| Crystal | Space group | Case | Theory | Remark | Electron effective mass [m_e] | lab value |
|---|---|---|---|---|---|---|
| RbKS5 | Cm | lattice parameters set to RbKSe5 values | DFT (PBEsol) | - | 1.39 | - |
| PbHg4S3Se2 | Imm2 | - | r²SCAN+rVV10 | - | 0.11 | - |
| TiO2(B) | - | -1% [100] uniaxial strain | r2SCAN meta-GGA | - | 2.09 | unstrained TiO2 (anatase, I41/amd): electron mass = 1 m_e (approximate) |
| C4O6 | P2_1/c | - | HSE06+D3(BJ) | - | 0.73 | - |
| Li3AsO4 | P-43n | +3% isotropic strain within the (001) plane | rMGGAC | - | 0.58 | - |
| La4SnPbO10 | P2/m | +3% [010] uniaxial strain | r²SCAN+rVV10 | - | 0.44 | - |
| Sc2MoO6 | I-42m | - | mTASK | - | 3.19 | - |
| C16H11ClO | P1 | +0.75% [010] uniaxial strain | HISS | doubtful: the cell may not be fully relaxed | 5.25 | - |
| KSbSeTe | R3m | - | LAK | - | 0.18 | - |
| CSe2 | P4_2/mnm | - | r²SCAN+rVV10+SOC | doubtful | 1.12 | - |
| Mg3Zn3S2Se4 | P3m1 | - | DFT (PBEsol) | - | 0.15 | - |
| Na2YAsO4 | P2/m | - | DFT (PBEsol) | - | 0.45 | - |
| Mg6SnO8 | Fm-3m | +1.5% biaxial strain in the (001) plane, other dimensions held | HSE06 hybrid DFT | - | 0.34 | - |
| Ga4Al4Te3SeS4 | P3m1 | -1.5% [11-20] uniaxial strain | HSE06+D3 | - | 0.52 | - |
| dolomite-type MgCdC2O6 | R-3 | -1.5% uniaxial strain along [11-20] | r2SCAN meta-GGA | - | 0.92 | - |
| CsBrF6 | R-3m | uniaxial strain ∥ [0001]: +3%, transverse dimensions constant | DFT (PBEsol) | doubtful | 2.79 | - |
| ordered Mg0.25Zn0.75Te | P-43m | - | r²SCAN+SOC | - | 0.13 | - |
| Pb4GeS5 | I4 | - | r2SCAN meta-GGA | - | 0.26 | - |
| RbVBr6 | F-43m | - | TASK | doubtful | 2.56 | - |
| CsB3S5 | P1 | -3% [100] uniaxial strain | DFT (PBEsol) | - | 1.03 | - |
| C4Cl3CoO4Ge | R3 | at 1.5 GPa | optB88-vdW | - | 2.41 | - |
| C4H4O2 | P2_1 | - | r²SCAN+D3(BJ) | - | 1.83 | - |
| Cs2ThI6 | Fm-3m | - | LDA+U | - | 0.93 | - |
| BaNa2GeSSe3 | Cm | - | LMBJ | - | 0.62 | - |
| NaSbTe2 | R3m | - | DFT (PBEsol) | - | 0.13 | - |
| β-V2O5 | - | +2% [010] uniaxial strain | rev-vdW-DF2 | doubtful: the result may have an error that comes from the set-up or the analysis | 1.08 | - |
| Sc3InAlN5 | R3m | - | DFT-LDA | - | 0.44 | - |
| W3MoSe6Te2 | Pmm2 | +6.75% shear strain between [010] and [001] | r²SCAN+rVV10 | - | 0.59 | - |
| SnGeSTe | Pm | -3% [010] uniaxial strain | TPSS | doubtful: the gap is so narrow that the bands may be inverted | 0.29 | - |
| NaLi2AgI4 | Ama2 | - | DFT (PBEsol) | - | 0.28 | - |
| MgBi2O4 | C2/m | at 1.5 GPa | r2SCAN meta-GGA | - | 0.69 | - |
| HfSnO4 | P-4m2 | at 9 GPa | r2SCAN meta-GGA | - | 0.33 | - |